According to DFT-HSE06, a BaCa2Ge3O9(01-1) slab (P-1) (terminated by 2 O, with CaO beneath, from the bulk band edges) has a VBM depth below vacuum of 7.76 eV.